| compound | system | method | remark | result |
|---|---|---|---|---|
| AlN(0001) with OH and H₂O coadsorbed in a 3:1 ratio and occupying all top-layer Al sites | band of the O-H stretch of hydrogen-bonded OH2 bonded to Al (the 3rd highest in wavenumber of 6 such; one mode per cell), A_cell = 1.0 nm² | GGA-PBEsol | not checked against measurements; the slab has an unscreened polarization field | infrared intensity (per cell, field normal to the surface) 3.4 km/mol |
| hydroxyl-terminated α-Al₂O₃(0001) (15.3 μ-OH/nm²) | band of the bend of OH bonded to two Al and Hf (the higher in wavenumber of 2 such; one mode per cell) at the reacting site after the step O-H* + HfI4 → O-HfI3* + HI, A_cell = 1.4 nm² | rev-vdW-DF2 | not checked against measurements; the product may have lower forms | infrared intensity (per cell, field normal to the surface) 68 km/mol |
| hydroxylated monoclinic HfO2(-111), with 2.3 terminal OH and 2.3 bridging OH per nm² | band of the symmetric Mo-O stretch of O bonded to Hf and Mo (mixed with the skeletal bend at Hf bonded to seven O; one mode per cell) at the reacting site after the step O-H* + MoO2Cl2 → O-MoO2Cl* + HCl, 1.3 nm² cell | GGA-PBEsol | not checked against measurements; the product may have lower forms | infrared intensity (per cell, field normal to the surface) 50 km/mol |
| α-cristobalite SiO₂(101) surface with 4.9 single silanol groups per nm² | band of the antisymmetric C-H stretch of CH3 bonded to N (the lower in wavenumber of 2 such; 2 modes per cell) at the reacting site after the step O-H* + SiMe2(NMe2)2 → O-SiMe2(NMe2)* + HNMe2, A_cell = 1.6 nm² | r²SCAN+rVV10 | not checked against measurements; the product may have lower forms | infrared intensity (per cell, field normal to the surface) 15 km/mol |
| otherwise hydrogen-terminated Si(110) surface | band of the bend of SiH bonded to three Si (4 modes per cell) at the reacting site before the step SiH2Cl2(g) → SiH2Cl* + Cl* (at two bonded surface atoms (bare Ge and bare Ge)), A_cell = 1.3 nm² | rev-vdW-DF2 | not checked against measurements | infrared intensity (per cell, field normal to the surface) 1.7 km/mol |
| β-Si3N4(0001) with 6.0 NH2 and 6.0 NH per nm² | band of the symmetric N-H stretch of hydrogen-bonded NH2 bonded to Si (one mode per cell) at the reacting site before the step N-MoF5* + NH3 → N-MoF4(NH2)* + HF (earlier: MoF6 binds at N-H and loses F as HF; one surface proton had also moved), 1.5 nm² cell | GGA-PBEsol | not checked against measurements; rough, from few k-points | infrared intensity (per cell, summed over both in-plane directions) 330 km/mol |
| pristine Ru(0001) | band of the symmetric Si-C stretch of CH3 bonded to Ru and Si (mixed with the skeletal bend at Ru bonded to C, 9 Ru and Si; one mode per cell) at the reacting site before the step Cl* + SiMe3* → SiMe3Cl (earlier: SiMe3Cl dissociates at its bond to Cl), A_cell = 1.0 nm² | rev-vdW-DF2 | not checked against measurements | infrared intensity (per cell, field normal to the surface) 0.7 km/mol |
| H-covered 3C-SiC(001)-2×1 | band of the bend of SiH bonded to two C and Si (the lower in wavenumber of 2 such; one mode per cell) at the reacting site before the step CH3(g) + H* → CH4(g) (at a surface Si atom), A_cell = 1.5 nm² | r²SCAN+rVV10 | not checked against measurements; less sure, as it couples to atoms that were held | infrared intensity (per cell, field normal to the surface) 0.0 km/mol |
| dimerized Ge(100) slab (2×1 reconstruction, one terminal H per dimer atom) | band of the Ge-Si stretch of Si bonded to three C and Ge (mixed with the motion of the slab's own bonds; one mode per cell) at the reacting site after the step Ge-H* + SiMe3(NMe2) → Ge-SiMe3* + HNMe2, A_cell = 1.3 nm² | r²SCAN+rVV10 | not checked against measurements; this method's intensities are noisy on Si and Ge, and weak ones by twofold or more; the product may have lower forms | infrared intensity (per cell, field normal to the surface) 2.8 km/mol |
| clean Si0.25Ge0.75(001)-2×1 | band of the bend of SiH bonded to two Ge and Si (2 modes per cell) at the reacting site after the step GeH4(g) → GeH3* + H* (at the two atoms of one dimer (bare Si and bare Si)), A_cell = 2.5 nm² | rev-vdW-DF2 | not checked against measurements; the product may have lower forms | infrared intensity (per cell, field normal to the surface) 0.4 km/mol |
| a-InGaZnO₄ terminated by OH at an areal density of 6.9 nm⁻² | band of the bend of OH bonded to In and Zn (mixed with the bend of OH bonded to two Zn; the lower in wavenumber of 2 such; one mode per cell), A_cell = 1.2 nm² | r²SCAN+rVV10 | not checked against measurements; one small patch, and a learned potential made the glass | infrared intensity (per cell, field normal to the surface) 27 km/mol |